First-principles data

| Crystal | Case | Functional | Remark | Result |
|---|---|---|---|---|
| bare cubic TaN(100), distorted | reaction aniline → C6H6N* + H* (by C-H scission, on the surface's metal atoms), 1.54 nm² cell, gas at 10 Pa | transition-state theory on r²SCAN+rVV10 | this method missed its lab check on sticking probabilities; a structure isn't fully relaxed; its electronic state is in doubt; the ideal slab's distortion is peculiar to this cell | Arrhenius activation energy of the reaction from the adsorbed state (250 °C) 1.24 eV; log10 of the prefactor of the reaction from the adsorbed state in s⁻¹ (250 °C) 13.6; log10 of the rate constant of the reaction from the adsorbed state in s⁻¹ (250 °C) 1.7; log10 of the reverse rate constant in s⁻¹ (250 °C) -0.5; log10 of the reaction probability per collision (250 °C) 0.0 |
| amorphous HfO2 with 6.7 OH per nm² | inhibitor layer of dichlorodimethylsilane (bound by SiMe2Cl2 + H* → SiC2H6Cl* + HCl), 1.19 nm² cell | HSE06-D3(BJ)//r²SCAN+rVV10 | r2SCAN+rVV10 missed its lab check on layers' densities and losses; one patch of a glass that a learned potential made | saturation coverage (until sites run out or further molecules gain over 1.1 eV less than the first) 3.3 molecules per nm² |